Calculated properties

- the reaction CH2CHCCH* → CHCHCCH* + H* on Ru(10-15): harmonic transition-state theory on rev-vdW-DF2 (remark: this method missed its lab check on barriers) log10(kf/s⁻¹) at 200 °C 9.1, log10(kf/s⁻¹) at 300 °C 9.7, log10(kf/s⁻¹) at 400 °C 10.2, log10 of the backward rate constant in site⁻¹ s⁻¹ at 300 °C and unit coverages 6.9, reactive sticking coefficient at 300 °C (log10) 0.0
- bare TiN(100) surface, reaction RuCp2 → C10H9Ru* + H* (by C-H scission, on the surface's metal atoms; RuCp2 = bis(cyclopentadienyl)ruthenium) at a full inhibitor layer of aniline (bound by aniline → C6H6N* + ½ H2; 4.5 per nm²), less one molecule per cell,, 1.78 nm² surface unit cell: optB88-vdW//r2SCAN+rVV10 (remark: not checked against measurements; an unconfirmed saddle) energy of the transition state with respect to the separated reactants -0.21 eV, activation barrier relative to the adsorbed state 1.30 eV, change in transition-state energy on inhibition, inhibited minus uninhibited, most favourable site on each surface -0.88 eV
- tetragonal (P42/nmc) Hf0.5Zr0.5O2 with Ca on 3.12% of the cation sites and compensating vacancies on 1.56% of the O sites, stress-free, one quasi-random Zr16Hf15CaO63 cell: DFT-LDA (remark: not checked against measurements) short lattice constant of the pseudocubic cell 5.026 Å, length of the middle pseudocubic axis 5.027 Å, largest pseudocubic lattice parameter 5.098 Å
- perovskite compound KNbO3, coherent (001) layer, biaxial misfit strain um = +3%, Amm2 phase, pseudo-cubic axes ordered a ≤ b: r2SCAN+rVV10 (remark: not checked against measurements; the cell is polar, so this may be a frozen ferroelectric's response) ionic polarization calculated from formal charges 35.5 μC cm⁻²
- amorphous 1:2:1 indium-gallium-zinc oxide, Zn atom (bonded to 4 O; 3.92 Å from the defect) at an O vacancy (charge 0; the missing O was bonded to 1 In, 2 Ga and 1 Zn; nearest metals In at 1.4 Å, Ga at 1.8 Å, Zn at 2.5 Å, Ga at 2.5 Å and Ga at 3.5 Å): HSE06 on r2SCAN geometries (remark: such values missed their lab check; a learned potential made the glass) ⁶⁷Zn quadrupole coupling constant (C_Q) -10.5 MHz
- gas-phase reaction SiMe2Cl2 → SiMe2Cl + Cl: CCSD(T)//PBE0-D3(BJ) BDE_298 476.1 kJ/mol
- Ir thermal ALD process IrCl(CO)3/NH3/H2 on Ir(111), doses: 10 Pa for 2 s then 100 Pa for 10 s then 100 Pa for 10 s, with 5 s purges: a mean-field microkinetic model on r2SCAN+rVV10//rev-vdW-DF2 (worse than guessing on published processes) (remark: this model missed its lab check; the model has no sink for the precursor's carbon, so any that stays limits growth; self-limited growth) net per-cycle Ir growth at 200 °C 9.6 atoms/nm², net per-cycle Ir growth at 300 °C 12 atoms/nm²
- clean (111) facet of Cu, reaction Si(nPr)Cl3 → SiC3H7Cl2* + Cl* (Si(nPr)Cl3 = trichloro(propyl)silane), surface cell area 0.88 nm², p = 10 Pa: transition-state theory on r2SCAN+rVV10 (remark: this method missed its lab check on sticking probabilities; with estimated vibrations) log₁₀ of the net reaction rate per surface site (s⁻¹) at 150 °C, side reactions ignored -4.1, log₁₀ of the net reaction rate per surface site (s⁻¹) at 250 °C, side reactions ignored -3.4, log₁₀ of the net reaction rate per surface site (s⁻¹) at 350 °C, side reactions ignored -2.9, log₁₀ of the net reaction rate per surface site (s⁻¹) at 450 °C, side reactions ignored -2.9
- wurtzite GaN in P63mc, As on N's site: HSE zero-phonon energy for electron capture at a centre of charge +1 2.58 eV, reorganisation energy λ for electron capture by a centre of charge +1 0.55 eV, mean phonon energy Eph for capture of an electron by the +1 charge state 58 meV, lower limit of the Huang-Rhys parameter for electron capture at q = +1 9.5, classical activation energy for non-radiative electron capture by a centre of charge +1 1.87 eV, photoluminescence peak energy for radiative recombination of a conduction-band electron with the defect in charge state +1 2.03 eV
- SiHOC(CH3)(CHC(CH3)(O))/Mo(321): RPBE//rev-vdW-DF2 (remark: the same calculation in rev-vdW-DF2 missed its lab check) formation energy relative to CH4(g), H2O(g), SiH4(g) and H2(g) 3.36 eV
- gaseous Sc(OMe), name: methoxoscandium: ωB97M-V//ωB97X-D3(BJ) (remark: not a one-electron transition, so may not be a spectrum's first strong band) cation relaxation energy (E_relaxed − E_neutral geometry) -0.01 eV
- reaction TaCp(CO)2* → TaCp(CO)* + CO* on Si-terminated TaSi2(10-12): harmonic transition-state theory on r2SCAN+rVV10//rev-vdW-DF2 (remark: the same calculation in rev-vdW-DF2 missed its lab check on barriers; the surface itself rearranges; the barrier may be too low, as DFT didn't follow the whole path) log10(kf/s⁻¹) at 200 °C 6.6, log10(kf/s⁻¹) at 300 °C 7.8, log10(kf/s⁻¹) at 400 °C 8.7, log10 of the backward rate constant in site⁻¹ s⁻¹ at 300 °C and unit coverages 2.2
- a-Si3N4 with 4.3 NH2/nm² and 4.3 NH/nm², Mo(CO)6 adsorbed on a full inhibitor layer of acetylacetone (enol) (bound by Hacac + NH2* → C5H7O2* + NH3; 3.4 per nm²), less one molecule per cell,, 1.16 nm² surface unit cell: HSE06-D3(BJ)//r2SCAN+rVV10 (remark: not checked against measurements; one patch of a glass that a learned potential made; the slab has a lower form) adsorption energy for molecular (undissociated) adsorption, negative if favourable -0.62 eV
- polar orthorhombic (Pca21) HfO2 with B on 12.5% of the cation sites and compensating vacancies on 3.12% of the O sites, stress-free, one quasi-random Hf28B4O62 cell, single domain, axis 1 the long one and 3 along the polarization as counted from fluorite: GGA-PBEsol (remark: not checked against measurements) piezoelectric constant e33 -0.86 C m⁻², piezoelectric constant e31 -1.24 C m⁻², piezoelectric constant e32 -0.76 C m⁻², piezoelectric constant e15 -0.27 C m⁻², piezoelectric constant e24 0.27 C m⁻²
- Al3Sc in Pm-3m, Zr on Sc's site at the antiphase boundary on (111), with a shift of 1/2[1-10]: RPBE on r2SCAN geometries (remark: not checked against measurements) ΔE_seg (site adjacent to the fault plane, nearest position, negative = segregation favored) -0.071 eV
- (0001)-oriented fluorinated wurtzite ZnO with 5.6 × 10¹⁴ bridging F/cm², after replacement of 1.8 × 10¹⁴ O/cm² with 2 F per O atom, surface unit cell of 1.08 nm²: r2SCAN+rVV10 (remark: a rebuilt layer, which a real surface needn't reach; the polar slab has an unscreened field) vacuum-referenced VBM of the slab's upper half -7.16 eV, E_CBM − E_vac for the slab's top half -5.48 eV
- amorphous InGaZnO4 (cooled at 270 K/ps), O atom (bonded to 1 In, 1 Ga and 1 Zn; 2.74 Å from the defect) at an O vacancy holding one H (charge -1; as H on metal; the missing O was bonded to 2 In and 1 Ga; nearest metals In at 1.8 Å, Ga at 2.1 Å, In at 2.4 Å, In at 3.5 Å and Ga at 3.5 Å): LAK on r2SCAN geometries (remark: such values missed their lab check; a learned potential made the glass; it may ionize in a larger cell; metals trap two of the electrons, and in HSE06 such forms are almost never as stable as charge +1) ¹⁷O C_Q 5.00 MHz
- Ga-substituted wurtzite Al0.75Sc0.25N (16.7% cation-site substitution), (0001) film, equibiaxial strain +3%, one SQS realization, cell contents Al28Sc12Ga8N48: r2SCAN+rVV10 mass density 3.732 g cm⁻³, effective frequency of polar phonons polarized perpendicular to c 569 cm-1, effective polar phonon frequency (∥ c) 458 cm-1
- amorphous Al2O3 with 7.2 F per nm², etch step HF(g) → F (on 1 Al) + H (on 1 O) (HF splitting its H-F bond, starting over Al and O), 1.11 nm² cell: transition-state theory on rev-vdW-DF2//r2SCAN+rVV10 (remark: not checked against measurements; one patch of a glass that a learned potential made; the surface is metastable, as it has a lower form) log₁₀ of the surface reaction rate constant k (s⁻¹) from the adsorbed state at 25 °C 6.4, log₁₀ of the surface reaction rate constant k (s⁻¹) from the adsorbed state at 250 °C 9.3, log₁₀ of the surface reaction rate constant k (s⁻¹) from the adsorbed state at 600 °C 10.8
- barium- and tantalum-doped TiO2 anatase (1 Ba and 2 Ta in place of titanium in 8 formula units), most stable of the configurations tested, unstressed, P2 space group, axes in the ideal anatase setting with a ≤ b: GGA-PBEsol (remark: not checked against measurements) unit-cell dimension a 3.828 Å, b-axis length 3.828 Å, c-axis length 10.900 Å, unit-cell volume per formula unit (V/Z) 39.94 Å3, maximum deviation of the cell angles from 90° 0.2 °
- La/Nb co-substituted Pca2₁ HfO2 (La on 12.5% of cation sites, Nb on 12.5% of cation sites), fully relaxed, one Hf24La4Nb4O64 special quasirandom structure (SQS), single-domain, x_1 along the long axis and x_3 along P, with P referenced to fluorite: r2SCAN+rVV10 (remark: not checked against measurements) piezoelectric constant e33 -3.06 C m⁻², piezoelectric constant e31 -3.09 C m⁻², piezoelectric constant e32 -1.78 C m⁻², piezoelectric constant e15 -0.39 C m⁻², piezoelectric constant e24 0.80 C m⁻²
- wurtzite GaN carrying Be on the cation sublattice at 8.33% site occupancy and O on the anion sublattice at 8.33% site occupancy, stress-free, Ga44Be4N44O4 SQS supercell, one configuration: HSE (remark: not checked against measurements) c-axis longitudinal acoustic velocity with piezoelectric stiffening 8.21 km/s
- amorphous 1:1:2 indium-gallium-zinc oxide, Ga atom (bonded to 5 O; 3.02 Å from the defect) at interstitial H (charge +1; as a hydroxyl; nearest metals Zn at 2.3 Å, Zn at 2.5 Å, Ga at 2.5 Å, In at 2.9 Å and Ga at 3.0 Å): HSE06 on r2SCAN geometries (remark: such values missed their lab check; a learned potential made the glass) C_Q (e²qQ/h) of ⁷¹Ga 24.1 MHz
- layered hexagonal phase of GaN containing magnesium at 16.7% and niobium at 8.33% of the cation sites, constrained to stay flat, stress-free, Ga36Mg8Nb4N48 SQS supercell, one configuration: r²SCAN (remark: not checked against measurements) a-axis length 3.383 Å, unit-cell parameter c 4.589 Å
- gas-phase dissociative electron attachment e⁻ + PMe2(NCO) → PMe(NCO) + CH3⁻: r2SCAN-D4//ωB97X-D3(BJ) (remark: not checked against measurements) thermochemical threshold at 0 K 2.86 eV
- InAs in F-43m, in tension along [110], other stresses relaxed: r²SCAN transverse strain along [001] at 1% tensile strain -0.5 %, transverse strain along [001] at 2.5% tensile strain -1.4 %, transverse strain along [001] at 5% tensile strain -2.8 %, transverse strain along [001] at 7.5% tensile strain -4.4 %, transverse strain along [001] at 10% tensile strain -5.9 %, transverse strain along [001] at 12.5% tensile strain -7.6 %
- interstitial Ge in a-SiCN:H with 39 at.% H, in the 0 charge state, mean over the most stable site of each cell: PBEsol on r2SCAN geometries (remark: not checked against measurements; the glass is a bond-switching model) dissolution energy relative to bulk Ge 1.13 eV, solution energy (atomic Ge reference) -3.02 eV
- gaseous SiCl3(O2CH)⁻, doublet, anion of: trichloro(formato)silane: ωB97X-D3(BJ) minimum Si–Cl distance between central atom and ligand 2.117 Å, maximum Si–Cl distance (central atom to ligand) 2.263 Å, minimum Si–O distance between central atom and ligand 1.708 Å, maximum Si–O distance (central atom to ligand) 3.825 Å, smallest Cl–Si–Cl bond angle 97 °, θ_max(Cl–Si–Cl) 159 °
- diamond cubic Si in Fd-3m, interstitial Y, charge +1, spin 1, about C3v symmetry, nucleus: Si with 4 Si at 2.33 to 2.50 Å and 1 Y at 2.87 Å, 2.87 Å from the atom with the most spin, mean of 3 alike: DD-PBE0 on HSE06 geometries (remark: the ground state is unsure; the isotropic part lacks core polarization) A_iso(²⁹Si) -1.53 MHz, ²⁹Si dipolar hyperfine coupling T (A∥ = a_iso + 2T) -4.60 MHz
- amorphous SiO2 with 4.1 OH per nm², reaction [C2H3O2]* + MoOCl4 → Cl* + [C2H3O2]MoOCl3 at a full inhibitor layer of acetic acid (bound by AcOH + OH* → C2H3O2* + H2O; 3.4 per nm²), 1.45 nm² cell, gas at 10 Pa: transition-state theory on r2SCAN+rVV10 (remark: not checked against measurements; an unconfirmed saddle; one patch of a glass that a learned potential made; the slab has a lower form; with estimated vibrations) Arrhenius activation energy at 400 °C, relative to the adsorbed state 1.81 eV, log₁₀ of the Arrhenius prefactor for the surface reaction starting from the adsorbed state, in s⁻¹, at 400 °C 13.2, lg(k/s⁻¹) for the reaction starting from the adsorbed state, 400 °C -0.3, log10 of the rate constant of the reverse reaction in s⁻¹ at 400 °C 4.2, log10 of the reactive uptake coefficient at 400 °C -10.5
- neutral aqueous hydrolysis of Ga(OH)2(H2O)–AsH2 (a cluster mimicking GaAs) at the Ga–As bond, +2 explicit H2O, pure H2O, hydrolysis: ωB97M-V/SMD//B3LYP-D4 (remark: this method missed its lab check; the metal has fewer neighbors than in many solids, so may react far more easily than its film; the metal may hold too few waters; ωB97M-V's barriers on metals are below measured ones) gas-phase electronic contribution to the activation free energy at 25 °C -40.3 kJ/mol, continuum solvation term of the activation Gibbs energy ΔG‡ at 25 °C 69.7 kJ/mol, zero-point correction to the Gibbs free energy barrier at 25 °C -1.1 kJ/mol, ΔH_therm contribution to ΔG‡(25 °C) -6.9 kJ/mol, entropic contribution (−TΔS‡) to the Gibbs free energy of activation at 25 °C 59.2 kJ/mol
- clean (110) facet of W, reaction MoCl5 → MoCl4* + Cl* at a full inhibitor layer of thiophene (bound by thiophene → C4H4S*; 2.7 per nm²), 1.48 nm² surface unit cell: optB88-vdW//r2SCAN+rVV10 (remark: not checked against measurements) reaction energy from the separated reactants to the adsorbed products -1.65 eV